amorphous HfO2 with 6.7 F per nm², reaction F* + HfCl4 → Cl* + HfFCl3, 1.19 nm² cell, gas at 10 Pa
functional: transition-state theory on ωB97M-V//r²SCAN+rVV10
remark: r2SCAN+rVV10 missed its lab check on sticking probabilities; one patch of a glass that a learned potential made; the saddle may be that of another motion; the slab has a lower form
log10 of the back-reaction rate constant in s⁻¹ at 250 °C: 5.8